Q: What does r²SCAN+rVV10 give for Ag2VSe4 [P-42m]?
A: The magnetic moment is 0.00 μB/atom.